Sr₄SeS₃ in Pm3̄m | r2SCAN + SOC | spin-orbit split-off energy: 0.19 eV | VB spin splitting: 0.00 meV | valence-band spin-splitting coefficient α: 0.00 eV Å | conduction-band split-off energy: 0.001 eV | CB spin splitting: 0.00 meV
MoWZn₂O₆ in P2₁/c | r2SCAN+U | modulus of rigidity (G): 88.1 GPa | Young modulus: 232 GPa | Poisson coefficient: 0.32 | crystal density: 7.77 g/cm³ | bulk modulus (K): 210 GPa | universal elastic anisotropy index: 0.29
Rh₅ZrSc₄ in P4/mmm | r2SCAN (remark: metallic, and in good metals electrons carry most of the heat) | Pugh's ratio B/G: 3.50 | vl: 5.11 km/s | S-wave velocity VS: 2.33 km/s | average sound speed v_avg: 2.62 km/s | θD: 305 K | lower limit of lattice thermal conductivity: 0.83 W m⁻¹ K⁻¹
PdHg₂AgF₈ in P2/m | r2SCAN | volume per atom: 15 A^3/atom